First-principles data

According to PBE0-D3(BJ) on r²SCAN+rVV10 geometries, one N2 molecule in amorphous Na<sub>2</sub>Si<sub>2</sub>O<sub>5</sub> network (most favorable site in one cell, center to nearest glass atom 2.31 Å before insertion, shortest contact after insertion 2.61 Å for N–Na) (remark: not checked against measurements; a learned potential made the glass; bonds of the glass change) has a solution energy (relative to the free gas, negative if bound) of 0.02 eV.

At the RPBE on rescaled r²SCAN geometries level, the V_Ru–Br complex in Ru<sub>2</sub>Al<sub>3</sub> (No. 139) (Br coordinated by 4 Ru and 5 Al, one Al displaced from its site onto the Ru sublattice, vacancy formation energy included, Br from HBr with H<sub>2</sub> as by-product, removed Ru referenced to elemental Ru) (remark: not checked against measurements) shows an E<sub>sol</sub> (no ZPE) of 4.93 eV and a solution energy including r2SCAN zero-point energy of 4.94 eV.